{"compound": "low-density a-InGaZnO₄ model with ρ = 5.24 g·cm⁻³", "system": "O atom (bonded to 2 In and 1 Ga; 3.35 Å from the defect) at an O vacancy holding one H (charge -1; as H on metal; the missing O was bonded to 1 In, 2 Ga and 1 Zn; nearest metals Zn at 1.6 Å, In at 2.0 Å, Ga at 2.3 Å, In at 3.2 Å and Ga at 3.4 Å)", "method": "DFT (r2SCAN)", "remark": "such values missed their lab check; a learned potential made the glass; it may ionize in a larger cell; metals trap two of the electrons, and in HSE06 such forms are almost never as stable as charge +1", "C_Q (e²qQ/h) of ¹⁷O [MHz]": 6.15, "EFG tensor asymmetry": 0.42}